First-principles data

At the PBEsol level, Zn2HgCdTe4 (space group R3m, rhombohedral) shows a ΔE_f of -0.31 eV per atom.

According to PBEsol, AlCsH2 (space group Cmcm, orthorhombic) has a harmonic average of the effective mass of holes over crystal directions of 0.290 m_e, an arithmetic mean of the Voigt and Reuss shear moduli of 7.41 GPa, an E_VRH of 19.48 GPa, a polycrystalline Poisson's ratio ν (Hill average) of 0.314 and a longitudinal sound velocity v_l (polycrystalline) of 3.042 km s⁻¹.